Computed values

According to r2SCAN meta-GGA, the InAlO₃ (112̄0) surface in R3c, no. 161 (film thickness 7.7 Å) has a CBM depth below vacuum of 4.41 eV.
According to HSE06 hybrid DFT, Te at the I position (TeI) in a sheet of RhClI₂ (sublattice concentration 1/16) (remark: doubtful) has a CBM depth below vacuum of 4.92 eV.